Hf8 Pd1 Ru3 (P4/mmm, tetragonal) by r2SCAN → bulk modulus 153 GPa